DFT results

| crystal | space group | functional | relative energy of the ZrBeSi-type structure [meV per atom] |
|---|---|---|---|
| Ce1 Ni1 Sb1 | F-43m | r²SCAN | 10 |
| ZrRhSb | F-43m | r²SCAN | 370 |
| half-Heusler ScNiSb | F-43m | r²SCAN | 256 |
| Bi1 Ir1 Th1 | F-43m | r²SCAN | 302 |